DFT results

When Mg on the In site (Mg_In) in ZnInGaO4 (R3m, no. 160) (ordered structure, -1 charge state) is calculated with DFT (PBEsol), the Mg self-force constant along the softest principal axis is 5.7 eV/Å², the middle eigenvalue of the on-site force-constant matrix of Mg is 9.1 eV/Å² and the on-site force constant of Mg along the stiffest direction is 9.1 eV/Å².